Computed values

When AuMgF$_{6}$ (R$\bar{3}$, no. 148) is calculated with r²SCAN, the net magnetization is 0.12 Bohr magnetons per atom.